Computed values

scission of surface-bound SiClCH₃ into surface-bound CH₃ and SiCl on Ru(0001)
functional: RPBE//rev-vdW-DF2
E$_{a}$ from the adsorbed reactant: 0.72 eV

dissociation of adsorbed CH$_{2}$CHCHCH into adsorbed CHCHCHCH and H on Mo(110)
functional: RPBE//rev-vdW-DF2
E$_{a}$ from the adsorbed reactant: 0.33 eV

reaction Rh(EtCp)(cod)* → Rh(cyclo[C(CHCH3)CHCHCHCH])(cod)* + H* on Rh(111) precovered with 1.3 (EtCp) per nm², 1.57 nm² cell, cod: 1,5-cyclooctadiene
functional: RPBE//rev-vdW-DF2
remark: the reactant is unbound in this method, so this means little
E$_{a}$ from the adsorbed reactant: 1.23 eV

the reaction SiH2F2* → SiH2F* + F* on Ir(211)
functional: optB88-vdW//rev-vdW-DF2
remark: the same calculation in rev-vdW-DF2 missed its lab check; it probably has a faster way to split
E$_{a}$ from the adsorbed reactant: 0.70 eV
saddle-point energy with respect to the gaseous reactant: 0.32 eV